First-principles data

We ran PBEsol on L12 Co3Ti and found that its ΔHf is -0.29 eV/atom. When Bi2Se3 in Cmcm is calculated with r2SCAN+rVV10, the ΔHf is -0.41 eV/atom. Measurements on Bi2Se3 (R-3m) find a formation enthalpy of -0.2906 eV/atom. When SrThSc2IrGeN in P4/nmm is calculated with r²SCAN, the ΔHf is -1.22 eV/atom. We ran r²SCAN on InNb2C in #63 and found that its ΔHf is -0.41 eV/atom. When Lu11Y11Ag2O36 in P1 is calculated with r²SCAN, the ΔHf is -3.47 eV/atom. When AlNd4LiO8 in #65 is calculated with r²SCAN, the ΔHf is -3.42 eV/atom. When Ti8Li3B18 in #187 is calculated with r2SCAN+rVV10, the ΔHf is -0.96 eV/atom. We ran r2SCAN+rVV10 on LiGe10MoTe8Se4 in #8 and found that its ΔHf is -0.15 eV/atom. When HfCa6O8 in #69 is calculated with HSE06, the ΔHf is -3.12 eV/atom. When AlInRhZr7 in #99 is calculated with r²SCAN, the ΔHf is -0.34 eV/atom. We ran r²SCAN on ZrNiTe2 in #156 and found that its ΔHf is -0.73 eV/atom. We ran HSE06 on Ra3Ba4O2(O2)5 in I4/mmm and found that its ΔHf is -1.95 eV/atom. We ran r²SCAN on V2U2CuCsO12 in #7 and found that its ΔHf is -2.71 eV/atom. We ran r²SCAN on WSi2O7 in P42212 and found that its ΔHf is -2.70 eV/atom. When Ti4AlN3 in #194 is calculated with r²SCAN, the ΔHf is -1.64 eV/atom. When LiMoTe2Cl in R3m is calculated with r2SCAN+rVV10, the ΔHf is -0.95 eV/atom. We ran r2SCAN+rVV10 on TaS3 in #11 and found that its ΔHf is -0.82 eV/atom. When Pd7IrCo2 in #123 is calculated with r²SCAN, the ΔHf is 0.01 eV/atom. We ran r²SCAN on Al3F11 in I41/amd and found that its ΔHf is -3.32 eV/atom. We ran r²SCAN on MoY6Sb2 in #189 (NM calculation) and found that its ΔHf is -0.61 eV/atom. We ran r²SCAN on RhIn2 in P4/mmm and found that its ΔHf is -0.42 eV/atom. When Mo8O23 in P2/c is calculated with r2SCAN+U, the ΔHf is -1.92 eV/atom. Experimentally, it has a formation enthalpy of -5823.8 kJ/mol (298 K). We ran HSEsol on In7CdHgAg8AsTe7S7 in #1 (NM calculation) and found that its ΔHf is -0.35 eV/atom. We ran r²SCAN on Al3O5H in #5 (NM calculation) and found that its ΔHf is -2.92 eV/atom.